First-principles data

Task: estimate the r²SCAN on HSE06 geometries result for Ag on Al's site in alpha-Al2O3 (space group R-3c) (charge -1, spin 1/2, about C1 symmetry, nucleus: O with 3 Al at 1.77 to 1.89 Å and 1 Ag at 2.10 Å, 2.1 Å from the atom with the most spin) (remark: in a test radical the isotropic part was over 25% off the all-electron value).
Answer: Fermi contact hyperfine coupling a_iso of ¹⁷O -8.24 MHz and ¹⁷O dipolar hyperfine coupling T (A∥ = a_iso + 2T) -5.98 MHz

Q: What does PBEsol on HSE06 geometries give for the Sr_Hf-W_Hf associate in ordered Hf0.5Zr0.5O2 (space group #7) (polar orthorhombic phase, Hf and Zr in alternate (001) planes, charge -2, spin 1, about C1 symmetry, nucleus: O with 1 W at 2.07 Å, 1 Hf at 2.13 Å and 1 Zr at 2.15 Å, 2.07 Å from the atom with the most spin)?
A: The Fermi contact hyperfine coupling a_iso of ¹⁷O is 2.50 MHz, the ¹⁷O dipolar hyperfine coupling T (A∥ = a_iso + 2T) is 1.78 MHz and the Voronoi atomic spin population ρ is 0.069 electrons.

Task: estimate the DD-PBE0 on HSE06 geometries result for the Al_Hf-Ta_Hf associate in monoclinic HfO2 (space group #14) (charge +1, spin 1/2, about C1 symmetry, nucleus: O with 1 Al at 2.08 Å and 2 Hf at 2.28 to 2.31 Å, with the most spin) (remark: a lower, rearranged state exists).
Answer: Fermi contact hyperfine coupling a_iso of ¹⁷O -48.0 MHz, ¹⁷O dipolar hyperfine coupling T (A∥ = a_iso + 2T) -126 MHz, ¹⁷O quadrupole coupling constant -14.0 MHz and Voronoi atomic spin population ρ 0.858 electrons

Q: What does DD-PBE0 on HSE06 geometries give for the Al_Ga-Be_Ga associate in beta-Ga2O3 (space group #12) (charge +1, spin 1, on the Ga site with 4 O at a mean 1.84 Å and the Ga site with 6 O at a mean 2.00 Å, about C1 symmetry, nucleus: O with 1 Be at 1.80 Å and 2 Ga at 2.16 to 2.18 Å, with the most spin)?
A: The Fermi contact hyperfine coupling a_iso of ¹⁷O is -28.7 MHz, the ¹⁷O dipolar hyperfine coupling T (A∥ = a_iso + 2T) is -66.4 MHz, the ¹⁷O quadrupole coupling constant is -14.2 MHz and the Voronoi atomic spin population ρ is 0.935 electrons.

Q: What does PBEsol on HSE06 geometries give for the Ge_Zr-V_O associate in m-ZrO2 (charge +1, spin 1/2, on the O site with 3 Zr at a mean 2.09 Å, about C1 symmetry, nucleus: O with 1 Ge at 1.96 Å and 2 Zr at 2.09 to 2.11 Å, 1.96 Å from the atom with the most spin) (remark: this charge is never the stable one)?
A: The Fermi contact hyperfine coupling a_iso of ¹⁷O is -48.6 MHz, the ¹⁷O dipolar hyperfine coupling T (A∥ = a_iso + 2T) is -16.5 MHz, the ¹⁷O quadrupole coupling constant is -2.81 MHz and the Voronoi atomic spin population ρ is 0.113 electrons.

Q: What does PBEsol on HSE06 geometries give for the Al_Si-Zr_Si associate in alpha-quartz SiO2 (charge 0, spin 1/2, about C1 symmetry, nucleus: O with 1 Al at 1.80 Å and 1 Zr at 2.03 Å, with the most spin) (remark: HSE06, which gave the structure, may spread the hole too far)?
A: The Fermi contact hyperfine coupling a_iso of ¹⁷O is -22.2 MHz, the ¹⁷O dipolar hyperfine coupling T (A∥ = a_iso + 2T) is -78.3 MHz, the ¹⁷O quadrupole coupling constant is -8.95 MHz and the Voronoi atomic spin population ρ is 0.537 electrons.